Simulation summary

Formula & Symmetry & System & Theory & Remark & Result \\
\hline
alpha-Al2O3 & R-3c & Hf on Al's site next to Si on Al's site, charge +1, spin 1/2, about C3 symmetry & DD-PBE0 on HSE06 geometries & this charge is never the stable one & net spin on all the Al atoms 0.01 electrons; net spin on all the Hf atoms 0.12 electrons; net spin on all the O atoms 0.44 electrons; net spin on all the Si atoms 0.43 electrons \\
wurtzite aluminum nitride & P63mc & boron atom occupying an aluminum lattice site next to an yttrium atom occupying an aluminum lattice site, +1 charge state, S = 1/2, symmetry close to Cs & PBEsol on HSE06 geometries & - & net spin on all the Al atoms 0.02 electrons; net spin on all the B atoms 0.00 electrons; net spin on all the N atoms 0.98 electrons; net spin on all the Y atoms 0.00 electrons \\